Computed values

When H in an interstitial position in rutile titania (charge 0, spin 1/2, about C1 symmetry, nucleus: Ti with 6 O at 1.97 to 2.12 Å, with the most spin) is calculated with HSE (remark: not checked against measurements), the e²qQ/h of ⁴⁷Ti is 29.5 MHz and the asymmetry of the EFG tensor is 0.31.